Simulation summary

cubic RhSi (rhodium silicide) (No. 198), Cl interstitial (Cl$_{i}$) by r2SCAN (remark: another form may be the real one) → distance from the Cl defect atom to the nearest Rh site of the perfect lattice 1.14 Å